## Br-modified Si(100) (8.5 Br atoms/nm² added to the clean p(2×2) buckled-dimer surface), recoil ejection of Br from the surface, one trajectory with 3.668 eV imparted along the outward normal to the topmost atom, Br, held to the surface by 1 Br-Si bond, 1.18 nm² surface cell at 0 K
r2SCAN molecular dynamics results
gain in potential energy (at 17.47 fs): 0.48 eV
gain in potential energy (at 38.66 fs): 1.18 eV
gain in potential energy (at 66.48 fs): 1.97 eV
gain in potential energy (at 126.1 fs): 2.42 eV
gain in potential energy (at 233.42 fs): 2.51 eV
gain in potential energy (at 281.12 fs): 2.40 eV